Calculations on the first intermediate in the aqueous cleavage of the Si-F bond of Si(OH)3-F by water (helped by NH3) (3 further explicit waters, etchant at 1 mol/L, associative path; at this point: adduct) with B3LYP-D4/C-PCM yield a Si-F distance (bond to the leaving group) of 1.719 Å.